Simulation summary

r2SCAN+rVV10 gives sulvanite Cu3NbTe4 (P-43m) a V/N of 25.8 A^3/atom.